First-principles data

## Zr2AtCl5 [Amm2]
r²SCAN+rVV10 results
distance to the next valence band: 2.56 eV

## AgBiCl4 [#15]
r²SCAN+rVV10 results
distance to the next valence band: 0.00 eV

## RhS2 [#62]
r2SCAN meta-GGA results
distance to the next valence band: 0.00 eV

## Ag3VSe2S2 [#35]
r²SCAN+rVV10 results
distance to the next valence band: 0.00 eV